compound; case; method; remark; result
bare (0001)-oriented cobalt surface; ordered monolayer of the phosphonic acid C11H26NO3P (R-PO(OH)2 → RPO3H* + ½ H2, R = 11-aminoundecyl), surface density 3.17 molecules per nm², 1 in each cell; rev-vdW-DF2; not checked against measurements; "reaction energy per molecule (from the uncoated surface and the gas, negative if favourable) -2.61 eV; reaction energy per area (from the uncoated surface and the gas, negative if favourable) -8.3 eV/nm²; work function of the uncoated surface 5.22 eV"
clean rutile TiO2(110) slab; ordered monolayer of the phosphonic acid C11H26NO3P (R-PO(OH)2 → RPO3H* + H*, R = 11-aminoundecyl, H* on a surface anion), surface density 5.23 molecules per nm², 2 in each cell; rev-vdW-DF2; "not checked against measurements; sensitive to the slab's thickness; not every molecule is bonded to the surface; protons moved, so the layer isn't quite the equation's product"; "reaction energy per molecule (from the uncoated surface and the gas, negative if favourable) -2.82 eV; reaction energy per area (from the uncoated surface and the gas, negative if favourable) -14.7 eV/nm²"
bare Ir(111); ordered monolayer of the alkyne C20H38 (R-C≡CH → RCC* + ½ H2, R = octadecyl), 3.93 molecules per nm², 1 per cell; optB88-vdW on rev-vdW-DF2 geometries; "not checked against measurements; a thicker slab probably binds a little more strongly"; reaction energy per molecule (from the uncoated surface and the gas, negative if favourable) -3.63 eV
bare (10-10) surface of AlN; ordered monolayer of the carboxylic acid C13H23F3O2 (R-COOH → RCOO* + H*, R = 12,12,12-trifluorododecyl, H* on a surface anion), surface density 3.24 molecules per nm², 1 in each cell; rev-vdW-DF2; not checked against measurements; "reaction energy per molecule (from the uncoated surface and the gas, negative if favourable) -5.49 eV; reaction energy per area (from the uncoated surface and the gas, negative if favourable) -17.8 eV/nm²"